{"formula": "AuZn₂Ge", "sg": "P4/mmm, #123", "xc": "PBEsol+D3(BJ)", "volume per atom [Å³ per atom]": 15.3}
{"formula": "CuAgCdGeSe₂Te₂", "sg": "P1, #1", "case": "-2% [010] uniaxial strain", "xc": "DFT-PBEsol", "E_strained − E_unstrained [meV per atom]": 1.020, "uniaxial stress (+ tensile, − compressive) [GPa]": -0.590}
{"formula": "SbCl₃", "sg": "Ama2, #40", "xc": "DD-RSH-CAM", "calculated band gap Eg [eV]": 4.96}
{"formula": "Mg₂Hg₂S₃Te", "sg": "Pmmm, #47", "xc": "DFT-PBEsol", "density of states within about 0.2 eV of the Fermi energy [states/eV per atom]": 0.185}